{"formula": "reaction Ru(Me-amd)2(CO)2* → Ru(Me-amd)(CO)2* + Me-amd* on Ru(0001) precovered with 10.1 H per nm²", "case": "1.59 nm² cell, Me-amd: N,N'-dimethylacetamidinate", "xc": "rev-vdW-DF2", "remark": "this method missed its lab check on clean surfaces' barriers; the search may have missed a lower arrangement of the layer", "forward activation barrier from the adsorbed reactant [eV]": 0.40, "E_TS relative to the gas-phase reactant [eV]": -3.23}
{"formula": "amorphous In-Ga oxide (In:Ga = 1:5)", "case": "O atom (of a hydroxyl; neighbours Ga at 1.96 Å (which has 5 O), In at 2.13 Å (6 O); H at 0.989 Å; 0.99 Å from the defect) at interstitial H (charge +1; as a hydroxyl; nearest metals Ga at 2.5 Å, Ga at 2.6 Å, In at 2.7 Å, Ga at 3.2 Å and Ga at 3.4 Å)", "xc": "r²SCAN", "remark": "not checked against measurements; a learned potential made the glass; includes a lasting rearrangement of the glass; without the cell's charged background, about 0.2 eV higher per unit of positive charge; with the core hole its sign may differ", "initial-state ΔBE(O 1s) vs. the O mean in the defect-free film [eV]": -0.03, "ΔE_B(O 1s, initial state) with respect to the same site in the defect-free cell [eV]": 0.25}
{"formula": "gaseous WOI", "case": "name: iodooxotungsten", "xc": "binary-encounter-Bethe (BEB) theory on G0W0 levels//ωB97X-D3(BJ)", "remark": "not checked against measurements", "maximum total electron-impact ionization cross section [Å²]": 12.2, "electron ionization (EI) cross-section peak energy [eV]": 64}
{"formula": "non-crystalline Ga2O3", "case": "O atom (neighbours Ga at 1.88 Å (which has 5 O), Ga at 1.89 Å (4 O), Ga at 1.95 Å (4 O); 2.91 Å from the defect) at an O vacancy (charge 0; the missing O was bonded to 3 Ga; nearest metals Ga at 2.1 Å, Ga at 2.1 Å, Ga at 2.3 Å, Ga at 3.0 Å and Ga at 3.2 Å), 1 eV broadening applied, energy calibrant: measured ZnO peak", "xc": "LAK with a full core hole on r2SCAN geometries", "remark": "such values missed their lab check; a learned potential made the glass", "O K-edge absorption onset at a cross section of 0.25 Mb [eV]": 533.27, "center of mass of the O K-edge XAS spectrum between 528 and 548 eV [eV]": 538.49, "location of the 1st of 2 maxima in the O K-edge absorption cross-section [eV]": 535.7, "O K-edge XAS peak position (peak 2 of 2) [eV]": 543.0}
{"formula": "hydroxylated anatase TiO2(001) surface (4.7 terminal OH/nm²)", "case": "C atom (bonded to 2 H and 2 C; one of 2 alike) of intact adsorbed butanal, adsorbed at an areal density of 0.78/nm²", "xc": "PBEsol ΔSCF on r2SCAN+rVV10 geometries", "remark": "not checked against measurements; the real surface's full reconstruction is left out; at best metastable, as a reacted form is lower; a bond of the surface opens", "core-level C 1s binding-energy shift (relative to C bonded to 2 H and 2 C in gaseous butanal, a mean over 2 such atoms) [eV]": -0.49}
{"formula": "clean (110) surface of tungsten", "case": "C atom (bonded to 3 H and C) of intact adsorbed RuCpEt(CO)2, adsorbed at an areal density of 0.88/nm²", "xc": "RPBE ΔSCF on r2SCAN+rVV10 geometries", "remark": "its lab check passed, but had no case like this", "C 1s binding energy (referenced to the Fermi level, calibrated to one measured line) [eV]": 284.60}
{"formula": "α-cristobalite SiO2(101) with 4.9 single silanols per nm²", "case": "S atom (in HNiS; bonded to H and Ni; accepting an H bond from O) of the adsorbed product of the step O-Ni(C5H5)* + H2S → O-Ni(SH)* + CpH (earlier: NiCp2 binds at O-H and loses Cp as CpH), coverage 0.61 per nm²", "xc": "HSE06 ΔSCF on r2SCAN+rVV10 geometries", "remark": "not checked against measurements; the product may have lower forms", "E_B(S 2p3/2) − E_B(S 2p3/2 of S bonded to 2 H in gas-phase H2S) [eV]": -1.63}
{"formula": "subsurface Cl interstitial in Ta(110)", "case": "1.6 Cl/nm², most stable site at depth ≤ 2.15 Å", "xc": "rev-vdW-DF2", "remark": "this method missed its lab check on pure metals; a host atom moved far off its site", "reaction energy for HCl(g) → Cl(absorbed) + ½ H2(g) (negative if exothermic) [eV]": 2.39, "energy relative to the adsorbed state Cl* [eV]": 4.91}
{"formula": "amorphous InGaO_x (In/Ga = 1/2)", "case": "O atom (bonded to 2 In and 1 Ga; 3.89 Å from the defect) at an O vacancy (charge 0; the missing O was bonded to 3 Ga; nearest metals Ga at 1.5 Å, In at 2.2 Å, Ga at 2.8 Å, Ga at 2.9 Å and Ga at 3.4 Å)", "xc": "r²SCAN", "remark": "not checked against measurements; a learned potential made the glass; with the core hole its sign may differ", "initial-state ΔBE(O 1s) vs. the O mean in the defect-free film [eV]": -0.45, "ΔE_B(O 1s, initial state) with respect to the same site in the defect-free cell [eV]": -0.28}
{"formula": "PbTiO3 perovskite", "case": "(111) film, ε_biax = +2%, Cm, pseudocubic axes ordered a ≤ b ≤ c", "xc": "LDA", "remark": "the same calculation in PBEsol on the r2SCAN+rVV10 structure missed its lab check", "electronic contribution to the permittivity along a": 7.55, "optical dielectric constant along the b axis": 7.55, "ε_∞ along c": 7.31}
{"formula": "gas-phase reaction Fe(Me-amd)2 + H2O → Fe(OH)(Me-amd) + HMe-amd", "case": "Me-amd: N,N'-dimethylacetamidinato", "xc": "ωB97M-V//PBE0-D3(BJ)", "remark": "not checked against measurements; a ground state's spin is unsure", "reaction free energy at 298 K and 1 bar [kJ mol⁻¹]": 18, "reaction free energy at 500 K and 1 bar [kJ mol⁻¹]": 7, "reaction free energy at 700 K and 1 bar [kJ mol⁻¹]": -5}
{"formula": "4H-carborundum", "case": "pair made of a vanadium dopant on a silicon site and a magnesium dopant on a silicon site, 4H polytype, charge 0, spin 1/2, on the hexagonal site of Si and the quasi-cubic site of Si, about C1 symmetry, nucleus: V with 4 C at 1.82 to 1.94 Å, part of the defect, 4.98 Å from the atom with the most spin", "xc": "PBEsol on HSE06 geometries", "net spin within the atom's Voronoi cell [electrons]": 0.003}
{"formula": "nitrogen dangling bond with two Si neighbours and one Ga neighbour plus an added H atom, near the interface of Si3N4 grown on the polar faces of Al0.25Ga0.75N", "case": "1.3 Å into a-Si3N4 from interface 1, where Si3N4 meets the metal-polar (0001) face of Al0.25Ga0.75N", "xc": "r²SCAN", "remark": "one site in one model; a lower structure may be missing; not checked against measurements", "passivation reaction energy E_r (products minus reactants) using H2 molecules as the reference, with the Fermi level halfway between the Al0.25Ga0.75N band edges [eV]": -1.39}
{"formula": "(C5H5)Al(CH3CH(CH2)CH3)(a) → Al(CH3CH(CH2)CH3)(a) + C5H5(a) over Al/Ru-terminated RuAl(110)", "xc": "harmonic transition-state theory on r2SCAN+rVV10//rev-vdW-DF2", "remark": "the same calculation in rev-vdW-DF2 missed its lab check on barriers; an adsorbate's ring lies on the surface, and has nearly left its metal; the slab's lower magnetic state isn't used", "lg(k_fwd/s⁻¹) at 200 °C": 11.6, "lg(k_fwd/s⁻¹) at 300 °C": 11.9, "lg(k_fwd/s⁻¹) at 400 °C": 12.1}
{"formula": "fcc Rh Σ11 (113)[1-10] symmetric tilt grain boundary containing Nb solute", "case": "one impurity atom per 0.84 nm²", "xc": "r²SCAN", "remark": "only its sign was checked against measurements", "ΔW_sep per solute atom (Rice-Wang), solute at the most stable site of either fracture surface, negative for embrittlement [eV]": -0.02, "change in the Griffith work of interfacial separation due to the solute (most stable site on either fracture surface) [J m-2]": 0.00}
{"formula": "layered hexagonal AlN alloyed with Sr and Ge (12.5% and 12.5% of the cation sublattice, respectively), flat layers imposed", "case": "fully relaxed Al36Sr6Ge6N48 supercell, one special quasi-random structure", "xc": "GGA-PBEsol", "remark": "not checked against measurements", "total energy relative to the wurtzite structure [meV per formula unit]": 290.6}
{"formula": "the reaction CHCHCHCHCCH* → CHCCHCHCHC* + H* on N/Ti-terminated TiN(100)", "xc": "r2SCAN+rVV10//rev-vdW-DF2", "remark": "the same calculation in rev-vdW-DF2 missed its lab check", "forward activation barrier from the adsorbed reactant [eV]": 1.24}
{"formula": "amorphous Si3N4 terminated with 4.3 F atoms and 4.3 NH groups per nm²", "case": "etch step (*N)2(*NH)SiF + CHF3(g) → (*N)2SiF2 + *NH(CHF2) (CHF3 breaking the Si-N back bond (to *NH)), reacting Si: initial d(Si-F) = 1.59 Å, d(Si-N) = 1.69, 1.80, 1.84 Å, 1.69 Å bond broken, 1.16 nm² supercell", "xc": "RPBE//r2SCAN+rVV10", "remark": "not checked against measurements; its edge-sharing tetrahedra may be unusually reactive; one patch of a glass that a learned potential made; one site of one small amorphous model; other bonds change too; the surface is metastable, as it has a lower form", "reaction energy from separated reactants to product [eV]": -2.19}
{"formula": "initially clean bixbyite Y2O3(111) with 1.5 O atoms per nm² each replaced by 2 Br", "case": "reaction O(surface) + 2 HBr(g) → 2 Br(surface) + H2O(g), surface area of 1.94 nm² per cell", "xc": "r2SCAN+rVV10", "remark": "not checked against measurements", "mean energy of reaction for building up this coverage from zero [eV]": -3.87, "average reaction energy from 0.5 per nm² to this coverage [eV]": -3.78}
{"formula": "rhombohedral LaAlO3", "sg": "R-3c", "case": "interstitial Ru, with the pure elements as reservoirs", "xc": "HSE06", "remark": "a lower state may be missing; a hybrid suits this metal reservoir poorly; not checked against measurements", "defect formation energy E^f for a mid-gap Fermi level [eV]": 6.60, "favoured charge state with the Fermi energy at the middle of the band gap [e]": 1, "ΔE_f(q = +4) with the Fermi energy at the VBM [eV]": -0.01, "ΔE_f(q = +3) with the Fermi energy at the VBM [eV]": 0.74, "ΔE_f(q = +2) with the Fermi energy at the VBM [eV]": 1.92, "ΔE_f(q = +1) with the Fermi energy at the VBM [eV]": 3.86}
{"formula": "O vacancy with added 2 H near the interface of SiO2 on Si(001) (model 2)", "case": "a-SiO2 side of interface 1, d = 0.2 Å", "xc": "HSE06", "remark": "one site in one model; one charge is only metastable; this method missed its lab check", "ε(+2/+1) − E_VBM, Si [eV]": -0.35, "ε(+2/0) − E_VBM, Si [eV]": -1.01, "ε(+1/0) − E_VBM, Si [eV]": -1.67}
{"formula": "4-atom Re nanocluster on a single-layer 1T-PtSe2 nanosheet", "case": "lowest in energy among the flat-lying isomers", "xc": "r2SCAN+rVV10", "smallest Re-Re separation within the cluster [Å]": 2.30, "distance to the nearest surface Se atom [Å]": 2.44, "sum of the Bader charges of the cluster atoms [e]": 0.86, "net spin magnetisation of the cluster by Hirshfeld partitioning [μ_B]": 2.7, "binding energy of the cluster to the surface, relative to the free cluster in the same frozen geometry (positive if bound) [eV]": 4.95}
{"formula": "wurtzite aluminium nitride", "sg": "P63mc", "case": "pair made of a silicon dopant on an aluminum site and a hafnium dopant on an aluminum site, charge -1, spin 1/2, about Cs symmetry, nucleus: Al with 4 N at 1.88 to 1.90 Å, 5.29 Å from the atom with the most spin, mean of 2 alike", "xc": "PBEsol on HSE06 geometries", "aluminum-27 nuclear quadrupole coupling eQV_zz/h [MHz]": 1.67, "net spin within the atom's Voronoi cell [electrons]": 0.004}
{"formula": "clean Ge(100)-p(2×2) buckled-dimer surface after addition of 1.6 HF per nm²", "case": "recoil ejection of GeF from the surface, T = 0 K, supercell area 1.28 nm², outward normal recoil of the whole GeF species, with its Ge atom 1.68 Å deeper than the topmost atom and 3 Ge–Ge bonds to the surface", "xc": "RPBE on r2SCAN geometries", "remark": "the same calculation in r2SCAN missed its lab check on differences between elements' cohesive energies", "energy to remove a neutral GeF fragment to infinity without any relaxation [eV]": 3.94}
{"formula": "amorphous GaZnO_x (Ga/Zn = 1/5)", "case": "O atom (neighbours Ga at 1.82 Å (which has 4 O), Zn at 1.99 Å (4 O), Zn at 2.07 Å (4 O), Zn at 2.10 Å (4 O)), sample 5, generated by quenching, no defect introduced, smeared by 1 eV, energy axis anchored to the peak position measured for ZnO", "xc": "r2SCAN with half a core hole", "remark": "not checked against measurements; a learned potential made the glass", "maximum cross-section σ_max of the 1st of 3 O K-edge absorption peaks [Mb]": 1.44, "X-ray absorption cross-section σ at the 2nd of 3 O K-edge peaks [Mb]": 1.08, "oxygen K-edge X-ray absorption cross section at peak 3 of 3 [Mb]": 0.55}
{"formula": "monoclinic HfO2(001) after amination, with bridge-bonded NH2 at 3.8 nm⁻² and bridge-bonded OH at 3.8 nm⁻²", "case": "surface O atom (bonded to H and 2 Hf; accepting an H bond from O, donating an H bond to O; 0.4 Å below the adsorbate-free surface's top heavy atom) beside reacted hexafluoroacetylacetone (enol) (split into C5HF6O2 (on Hf) and H (on O)), adsorbed at an areal density of 0.95/nm²", "xc": "r2SCAN ΔSCF on r2SCAN+rVV10 geometries", "remark": "its lab check passed, but had no case like this; the surface is metastable, as it has a lower form; other products may be lower", "O 1s binding energy (referenced to the vacuum level of the adsorbate-free surface, calibrated to one measured line) [eV]": 535.90, "binding energy offset of the oxygen 1s photoemission peak from the substrate's own peak [eV]": 1.19, "initial-state term of ΔE_B(O 1s) relative to the substrate line [eV]": 0.47, "core-hole screening contribution to the O 1s BE shift relative to the substrate signal [eV]": 0.72}
{"formula": "ordered Mg0.125Zn0.875Se", "sg": "F-43m", "case": "barium dopant on a zinc site, ordered compound, not a random alloy, Wyckoff site 4b, 4 × Se at d_avg = 2.47 Å", "xc": "r²SCAN", "Bader charge of the Ba atom in charge state 0 [e]": 1.41}
{"formula": "c-elemental silicon", "case": "pair made of substitutional bismuth and substitutional gold, overall spin moment 0 μB when the defect charge is 0, 1 μB when it is -1", "xc": "r²SCAN", "remark": "the spin is unsure; such values missed their lab check", "Franck–Condon relaxation energy in charge state 0 after a vertical transition from charge state -1 [eV]": 0.08, "Huang–Rhys factor S for relaxation in charge state 0 from the geometry of charge state -1": 6.1, "ħω_eff, charge state q = 0, along the 0/-1 configuration coordinate [meV]": 13, "Franck–Condon relaxation energy in charge state -1 after a vertical transition from charge state 0 [eV]": 0.09, "Huang–Rhys factor S for relaxation in charge state -1 from the geometry of charge state 0": 6.2, "ħω_eff, charge state q = -1, along the 0/-1 configuration coordinate [meV]": 14}
{"formula": "reactant adduct in the vapor-phase ligand-exchange step W(CH3)2F4 + Al(CH3)3 → W(CH3)3F3 + Al(CH3)2F", "case": "S = 0", "xc": "ωB97X-D3(BJ)", "r(Al–F) for the bond made in the reaction [Å]": 1.97, "Mayer bond index of the Al-F bond that the reaction creates": 0.32}
{"formula": "zinc-blende GaP", "sg": "F-43m", "case": "Mg on Ga's site next to interstitial H, charge -1, spin 1/2, about Cs symmetry, nucleus: Mg with 1 H at 2.13 Å and 4 P at 2.44 to 2.49 Å, part of the defect, 3.92 Å from the atom with the most spin", "xc": "HSE06", "remark": "this charge is never the stable one", "C_Q(²⁵Mg) [MHz]": 6.02, "quadrupole asymmetry parameter": 0.20, "net spin within the atom's Voronoi cell [electrons]": 0.035, "N_s↑ − N_s↓ in the atom's PAW sphere [electrons]": 0.003, "PAW-sphere p spin population of the atom [electrons]": 0.002, "N_d↑ − N_d↓ in the atom's PAW sphere [electrons]": 0.003}
{"formula": "aqueous SiH(GeH3)2-OH + H3PO4 reaction (Si–O cleavage, SiGe cluster model)", "case": "direct mechanism with no adduct intermediate, 3 additional explicit waters, etchant concentration 1 mol/L", "xc": "ωB97M-V/SMD//B3LYP-D4", "remark": "this method missed its lab check", "Gibbs energy change ΔG for forming the prereaction complex from the separated reactants at 25 °C [kJ mol⁻¹]": 17.1, "ΔG(TS) relative to separated reactants (Si–O formation, Si–O scission, H transfer, 25 °C) [kJ mol⁻¹]": 56.8, "free energy of the product complex with respect to the isolated reactants at 25 °C [kJ mol⁻¹]": 7.0}
{"formula": "a-InGaZnO (In:Ga:Zn = 2:1:3)", "case": "Zn atom (bonded to 4 O; 3.97 Å from the defect) at interstitial H (charge +1; as a hydroxyl; nearest metals Zn at 2.4 Å, In at 2.7 Å, In at 2.7 Å, Zn at 2.9 Å and Zn at 3.0 Å)", "xc": "LAK on r2SCAN geometries", "remark": "such values missed their lab check; a learned potential made the glass", "⁶⁷Zn quadrupolar coupling constant C_Q [MHz]": 15.4}